DFT results

Calculations on Fe₂Ni₅Al [#123] with PBEsol with spin-orbit coupling, self-consistent yield a MAE per unit volume K from self-consistent PBEsol calculations of -0.50 MJ/m³ and a self-consistent PBEsol magnetocrystalline anisotropy energy per magnetic atom of -0.046 meV.